{"formula": "a-SiO2 with an OH site density of 4.1 sites/nm²", "case": "MoO2Cl2 adsorbed on a full inhibitor layer of aniline (bound by aniline + OH* → C6H6N* + H2O; 3.4 per nm²), 1.45 nm² cell", "xc": "transition-state theory on r²SCAN+rVV10", "remark": "not checked against measurements; one patch of a glass that a learned potential made; the slab has a lower form; with estimated vibrations", "Arrhenius activation energy Ea,des for desorption of the intact molecule, T = 400 °C [eV]": 0.44, "log10 A (s⁻¹), molecular desorption, 400 °C": 16.4, "log10 of the rate constant for non-dissociative desorption in s⁻¹ at 250 °C": 12.1, "log10 of the rate constant for non-dissociative desorption in s⁻¹ at 400 °C": 13.1}
{"formula": "amorphous Si3N4 with 4.3 NH2 and 4.3 NH per nm²", "case": "(1-ethyl-1,4-cyclohexadiene)(ethylbenzene)ruthenium adsorbed on a full inhibitor layer of acetylacetone (enol) (bound by Hacac + NH2* → C5H7O2* + NH3; 3.4 per nm²), less one molecule per cell,, 1.16 nm² cell", "xc": "transition-state theory on r²SCAN+rVV10", "remark": "not checked against measurements; one patch of a glass that a learned potential made; the slab has a lower form; with estimated vibrations", "Arrhenius activation energy Ea,des for desorption of the intact molecule, T = 250 °C [eV]": 0.74, "log10 A (s⁻¹), molecular desorption, 250 °C": 19.1, "log10 of the rate constant for non-dissociative desorption in s⁻¹ at 150 °C": 10.3, "log10 of the rate constant for non-dissociative desorption in s⁻¹ at 250 °C": 12.0, "log10 of the rate constant for non-dissociative desorption in s⁻¹ at 350 °C": 13.1}